Simulation summary

barium nickel fluoride (Ba3Ni2F10) (space group Amm2) by r²SCAN -> volume 15.9 Å³ per atom
AgBi2VO6 (space group Cc) by r²SCAN -> volume 15.4 Å³ per atom
B6O9Te2Zr (space group P321) by r²SCAN+rVV10 -> volume 14.1 Å³ per atom
titanium tantalum sulfide (TiTaS4) (space group P312) by r²SCAN+rVV10 -> volume 19.4 Å³ per atom